{"formula": "tetragonal SrCu8P4", "sg": "I4/m", "xc": "r²SCAN", "interband ε2 (3 eV)": 14, "interband ε2 (5 eV)": 6.8}
{"formula": "HfGaAl6", "sg": "Cmmm", "xc": "r²SCAN", "remark": "metallic, and in good metals electrons carry most of the heat", "bulk over shear modulus": 1.99, "longitudinal sound speed [km/s]": 5.56, "transverse sound speed [km/s]": 3.05, "mean sound speed [km/s]": 3.40, "Debye temperature [K]": 395, "minimum lattice thermal conductivity [W/(m K)]": 0.99}